DFT results

Within r2SCAN+rVV10, a Cl atom (bonded to Zr) of intact adsorbed ZrCl4 on amorphous HfO₂ surface with F at an areal density of 6.7 atoms/nm² (surface concentration Γ = 0.84 nm⁻²) (remark: one small patch, and a learned potential made the glass; the surface is metastable, as it has a lower form; a bond of the surface opens) is found to have a length of the Cl–Zr bond of 2.33 Å and a height relative to the topmost heavy atom of the surface before adsorption of 2.0 Å.

Within r2SCAN+rVV10, a Cl atom (in Cl3Zr; bonded to Zr; one of 3 alike) of reacted ZrCl4 (split into Cl3HOZr (with OH from the slab, on O) and Cl (on Ge)) on Ge(100)-(2×1) with every dimer capped by one OH and one H, the OH groups aligned on one side of the row (surface concentration Γ = 0.78 nm⁻²) (remark: other products may be lower) is found to have a length of the Cl–Zr bond of 2.38 Å and a height relative to the topmost heavy atom of the surface before adsorption of 2.9 Å.